First-principles data

Q: What does LAK on r²SCAN geometries give for an O atom (bonded to 3 In; 3.04 Å from the defect) at interstitial H (charge -1; as a hydroxyl; nearest metals In at 2.6 Å, In at 2.7 Å, In at 3.0 Å, Zn at 3.0 Å and In at 3.2 Å) in amorphous In-Ga-Zn oxide (In:Ga:Zn = 4:2:3) (remark: such values missed their lab check; a learned potential made the glass; metals trap two of the electrons, and in HSE06 such forms are almost never as stable as charge +1)?
A: The oxygen-17 quadrupolar coupling C_Q is 5.19 MHz.